Calculated properties

Calculations on cobalt aluminum bismuth phosphide (CoAl₃₁Bi₁₆P₁₆) in C2 with r2SCAN+rVV10 yield a formation energy of -0.3 eV per atom.